DFT results

HSE06 gives interstitial gold (Au_i) diffusion in zinc-blende indium phosphide (F-43m, no. 216) (path: the lowest for long-range travel, charge +1) (remark: a rival form or path lies close; the same calculation in r2SCAN missed its lab check) a lowest principal value of the elastic dipole difference, saddle point minus orientation-averaged ground state (positive = expansive) of -2.8 eV, a middle principal value of the elastic dipole difference between the transition state and the orientational average of the ground state, positive for expansion of -1.3 eV and a ΔP_max, largest principal elastic dipole of the transition state after subtracting the orientation-averaged ground-state dipole (positive for dilatation of the crystal) of 1.0 eV.

PBEsol predicts that V_Ca-mediated Ni_Ca diffusion in calcium fluoride (Fm-3m, no. 225) (path: the lowest for long-range travel, charge -2) (remark: a rival form or path lies close; the supercell may bias an open shell's anisotropy; not checked against measurements) has a lowest principal value of the elastic dipole difference, saddle point minus orientation-averaged ground state (positive = expansive) of -2.0 eV, a middle principal value of the elastic dipole difference between the transition state and the orientational average of the ground state, positive for expansion of 7.1 eV and a ΔP_max, largest principal elastic dipole of the transition state after subtracting the orientation-averaged ground-state dipole (positive for dilatation of the crystal) of 13.5 eV.

PBEsol gives interstitial oxygen (O_i) diffusion in zinc telluride (F-43m, no. 216) (path: the lowest for long-range travel, charge -2) (remark: not checked against measurements) a lowest principal value of the elastic dipole difference, saddle point minus orientation-averaged ground state (positive = expansive) of -9.9 eV, a middle principal value of the elastic dipole difference between the transition state and the orientational average of the ground state, positive for expansion of -6.8 eV and a ΔP_max, largest principal elastic dipole of the transition state after subtracting the orientation-averaged ground-state dipole (positive for dilatation of the crystal) of 5.1 eV.

r2SCAN predicts that interstitial silver (Ag_i) diffusion in rutile germanium dioxide (path: the lowest for long-range travel along one line, charge +2) (remark: the supercell may bias an open shell's anisotropy; not checked against measurements) has a lowest principal value of the elastic dipole difference, saddle point minus orientation-averaged ground state (positive = expansive) of -2.0 eV, a middle principal value of the elastic dipole difference between the transition state and the orientational average of the ground state, positive for expansion of -0.2 eV and a ΔP_max, largest principal elastic dipole of the transition state after subtracting the orientation-averaged ground-state dipole (positive for dilatation of the crystal) of -0.2 eV.

HSE06 predicts that interstitial chromium (Cr_i) diffusion in boron nitride (F-43m, no. 216) (path: the lowest for long-range travel, charge 0) (remark: not checked against measurements) has a lowest principal value of the elastic dipole difference, saddle point minus orientation-averaged ground state (positive = expansive) of -29.5 eV, a middle principal value of the elastic dipole difference between the transition state and the orientational average of the ground state, positive for expansion of 3.5 eV and a ΔP_max, largest principal elastic dipole of the transition state after subtracting the orientation-averaged ground-state dipole (positive for dilatation of the crystal) of 47.4 eV.

RPBE gives V_Ni-mediated Re_Ni diffusion in nickel (Fm-3m, no. 225) (path: the lowest for long-range travel) (remark: a rival form or path lies close; this method missed its lab check) a lowest principal value of the elastic dipole difference, saddle point minus orientation-averaged ground state (positive = expansive) of -4.2 eV, a middle principal value of the elastic dipole difference between the transition state and the orientational average of the ground state, positive for expansion of -1.8 eV and a ΔP_max, largest principal elastic dipole of the transition state after subtracting the orientation-averaged ground-state dipole (positive for dilatation of the crystal) of 6.2 eV.

PBEsol predicts that interstitial molybdenum (Mo_i) diffusion in theta-alumina (path: the lowest for long-range travel along one line, charge +2) (remark: a rival form or path lies close; the supercell may bias an open shell's anisotropy; not checked against measurements) has a lowest principal value of the elastic dipole difference, saddle point minus orientation-averaged ground state (positive = expansive) of -27.7 eV, a middle principal value of the elastic dipole difference between the transition state and the orientational average of the ground state, positive for expansion of 8.9 eV and a ΔP_max, largest principal elastic dipole of the transition state after subtracting the orientation-averaged ground-state dipole (positive for dilatation of the crystal) of 24.6 eV.

DD-r²SCAN predicts that As migration by the interstitial mechanism in Si2N2O (Cmc21) (path: the lowest for long-range travel along one line, charge +1) (remark: a change of spin could lower the barrier; a rival form or path lies close; not checked against measurements) has a lowest principal value of the elastic dipole difference, saddle point minus orientation-averaged ground state (positive = expansive) of -4.2 eV, a middle principal value of the elastic dipole difference between the transition state and the orientational average of the ground state, positive for expansion of 0.1 eV and a ΔP_max, largest principal elastic dipole of the transition state after subtracting the orientation-averaged ground-state dipole (positive for dilatation of the crystal) of 4.1 eV.